DFT results

formula & system & theory & remark & harmonic wavenumber of the guest with the glass held still (highest mode) [cm-1] & harmonic wavenumber of the guest with the glass held still (2nd highest mode) [cm-1] & harmonic wavenumber of the guest with the glass held still (3rd highest mode) [cm-1] & harmonic wavenumber of the guest with the glass held still (4th highest mode) [cm-1] & harmonic wavenumber of the guest with the glass held still (5th highest mode) [cm-1] & harmonic wavenumber of the guest with the glass held still (6th highest mode) [cm-1] \\
\hline
densified form of amorphous SiO2 & one H2 molecule, most stable site in a single supercell, center 2.64 Å from the nearest unperturbed host atom, shortest guest–host distance d(H–O) = 2.47 Å, static & r²SCAN+rVV10 & the glass is a bond-switching model & 4370 & 490 & 470 & 360 & 320 & 270 \\